{"compound": "a-InGaZnO (In:Ga:Zn = 4:1:1)", "system": "In atom (bonded to 5 O; 2.65 Å from the defect) at an O vacancy (charge 0; the missing O was bonded to 4 In; nearest metals In at 2.0 Å, In at 2.1 Å, In at 2.5 Å, In at 2.7 Å and Ga at 3.4 Å)", "method": "r2SCAN meta-GGA", "remark": "such values missed their lab check, which had only other elements; a learned potential made the glass", "quadrupole coupling C_Q of ¹¹⁵In [MHz]": -202, "field-gradient asymmetry η": 0.75}